Calculated properties

1. gaseous TiCl4(AsH3)⁺, doublet, cation of: (arsine)tetrachlorotitanium: ωB97X-D3(BJ) max. bond angle Cl-Ti-Cl 111 degrees
2. gaseous Ti(tBu)Cl3⁺, doublet, cation of: (tert-butyl)trichlorotitanium: ωB97X-D3(BJ) (remark: the ion is at best metastable) max. bond angle Cl-Ti-Cl 111 degrees
3. gaseous Ti(vinyl)Cl3⁻, doublet, anion of: trichloro(vinyl)titanium: ωB97X-D3(BJ) max. bond angle Cl-Ti-Cl 116 degrees